- LaAgF4 (space group P4/mmm), (101) surface, 6.6 Å film: DFT (PBEsol) IP 6.09 eV
- Mg2MnGaN4 (space group Pmn21), (010) surface, 11.4 Å film: HSE06 hybrid DFT magnetic moment 0.25 μB per atom
- Mg3Sn5O8 (space group Pm), neutral Sn vacancy (site 5 of 5), 32-atom cell: GW (G₀W₀@r2SCAN) computed occupied-unoccupied gap 0.957 eV
- orthorhombic indium(I) selenide (space group Cmcm, no. 63), (001) slab, 12.0 Å thick film: HSE06 hybrid DFT (remark: doubtful) E<sub>vac</sub> − E<sub>F</sub> 4.09 eV
- 2H-SnS2 (space group P-3m1), sheet, 2 layers: r2SCAN+rVV10 CBM depth below vacuum 5.18 eV [expt.: SnS2 (P-3m1): electron affinity = 4.2 eV]
- tetragonal ScPd<sub>5</sub>Ag<sub>2</sub> (space group I4/mmm, no. 139), (100) slab, 8.0 Å thick film: r2SCAN+D3(BJ) D(E) averaged from about 0.2 eV below to about 0.2 eV above E<sub>F</sub> 0.461 states/eV per atom
- CrV2MoN4 (space group P3m1), (11-20) surface, 6.8 Å film: BEEF-vdW D(E) averaged from about 0.2 eV below to about 0.2 eV above E<sub>F</sub> 0.706 states/eV per atom
- L12-ordered CrPt<sub>3</sub>, substitutional arsenic impurity at the chromium site (As<sub>Cr</sub>), sublattice concentration 1/8: BEEF-vdW (remark: doubtful: it includes the strain energy of another functional's geometry) substitution energy 1.03 eV
- L10 AuCu (space group P4/mmm), Ag substituting for Au, 1 in 16: DFT (PBEsol) substitution energy 0.23 eV
- tetragonal YFe<sub>4</sub>Si<sub>2</sub> (space group P4<sub>2</sub>/mnm, no. 136), (100) slab, 7.0 Å thick film: r2SCAN meta-GGA (remark: doubtful) surface energy γ 2.18 J m-2
- trigonal Hf<sub>5</sub>Zr<sub>3</sub>C<sub>8</sub> (space group P3m1, no. 156), neutral zirconium vacancy (V<sub>Zr</sub>) (site 2 of 3), 48-atom cell, chemical potentials of the pure elements: MS-PBEl (remark: doubtful: it includes the strain energy of another functional's geometry) formation energy 7.97 eV
- trigonal NaFeO<sub>6</sub>I (space group P312, no. 149), (11-20) slab, 5.0 Å thick film: HISS maximum site-projected spin moment 2.978 μ_B
- tetragonal RhNi<sub>4</sub>Cu<sub>15</sub> (space group P4/mmm, no. 123), substitutional iron impurity at the nickel site (Fe<sub>Ni</sub>) (site 2 of 2), 25% Fe-doped: MGGAC D(E) averaged from about 0.4 eV below to about 0.4 eV above E<sub>F</sub> 0.649 states/eV per atom, spin polarization near E<sub>F</sub> -13.29 %, total magnetic moment per cell 3.148 μ_B, maximum site-projected spin moment 3.136 μ_B
- tetragonal Sc<sub>4</sub>MoAl<sub>3</sub> (space group I4/mmm, no. 139), neutral antisite scandium on the aluminum sublattice (Sc<sub>Al</sub>) (8-fold site), 32 atoms per supercell: DFT-LDA D(E) averaged from about 0.4 eV below to about 0.4 eV above E<sub>F</sub> 0.690 states/eV per atom
- rhombohedral FeCo<sub>4</sub> (space group R-3m, no. 166), (0001) slab, 12.0 Å thick film: optB88-vdW E<sub>vac</sub> − E<sub>F</sub> 4.10 eV
- monoclinic In<sub>4</sub>GaAs<sub>3</sub>Sb<sub>2</sub> (space group Cm, no. 8), neutral indium vacancy (V<sub>In</sub>) (site 1 of 4), 30-atom cell, chemical potentials of the pure elements: HSE06 hybrid DFT (remark: doubtful: it includes the strain energy of another functional's geometry) formation energy 3.20 eV
- monoclinic FeBi<sub>2</sub>F<sub>8</sub> (space group C2/m, no. 12), (001) slab, 8.8 Å thick film: r2SCAN meta-GGA maximum site-projected spin moment 3.558 μ_B
- Ca3IrIn3Ge2 (space group P-62m), (10-10) surface, 19.0 Å film: HSE06 hybrid DFT (remark: doubtful: it includes the strain energy of another functional's geometry) surface energy γ 0.93 J m-2
- Cs2LiSb (space group Cmcm): DFT (PBEsol) cell volume per atom 41.7 Å³ per atom
- hexagonal Au<sub>3</sub>Cu (space group P6<sub>3</sub>/mmc, no. 194), (0001) slab, 11.7 Å thick film: DFT (PBEsol) E<sub>vac</sub> − E<sub>F</sub> 5.27 eV
- vysotskite (palladium sulfide), substitutional molybdenum impurity at the palladium site (Mo<sub>Pd</sub>) (site 3 of 3), sublattice concentration 1/16: DFT (PBEsol) (remark: doubtful: this method may have relaxed the cell to another structure than the given one) substitution energy 1.56 eV
- tetragonal Pd<sub>2</sub>InAl (space group P4/mmm, no. 123), (110) slab, 4.3 Å thick film: HSE06 hybrid DFT (remark: doubtful) D(E) averaged from about 0.2 eV below to about 0.2 eV above E<sub>F</sub> 0.445 states/eV per atom
- hafnium triselenide, 2D form: r2SCAN+D3(BJ)-ATM IP 5.59 eV
- AlGeO3 (space group P-31m), (10-10) surface, 12.6 Å film: vdW-DF IP 6.71 eV